Simulation summary

crystal  symmetry  functional  result
cubic SrVO3  Pm-3m  r2SCAN  largest atomic moment 0.82 μB; magnetisation 0.21 T; size of the spin polarisation at Fermi level 99 %; lead of parallel spins over the best other order 4 meV per magnetic atom
orthorhombic YTiS3  Pnma  r2SCAN+rVV10  largest atomic moment 0.74 μB; magnetisation 0.12 T; size of the spin polarisation at Fermi level 100 %; lead of parallel spins over the best other order 5.8 meV per magnetic atom
Na2Co2O5  Ccc2  r2SCAN+U  largest atomic moment 2.82 μB; magnetisation 0.00 T; lead of parallel spins over the best other order -479 meV per magnetic atom
monoclinic Fe2O(AsO4)  C2/m  r2SCAN  largest atomic moment 3.63 μB; magnetisation 0.00 T; lead of parallel spins over the best other order -52 meV per magnetic atom